First-principles data

## Br3Cd2Cl3 (space group No. 5), 1.5 GPa
DFT-PBEsol results
total (electronic + ionic) dielectric constant: 8.2

## Ba2ZrPbO6 (barium zirconium lead oxide) (space group No. 225), +0.5% uniaxial strain parallel to [111]
DFT-r2SCAN results
total (electronic + ionic) dielectric constant: 37.7

## orthorhombic BaSi2 (space group No. 62)
DFT-PBEsol results
remark: doubtful
total (electronic + ionic) dielectric constant: 20.4

## SrSiF6 (space group Fm-3m)
DFT-r2SCAN results
total (electronic + ionic) dielectric constant: 4.1